monoclinic EuSnI₄ (space group P2/m)
functional: r²SCAN
remark: the magnetic order is undecided
largest site-resolved magnetic moment: 6.92 μ_B
μ0M: 0.30 T
energy of the lowest non-ferromagnetic order relative to the ferromagnetic state: 0.0 meV per magnetic atom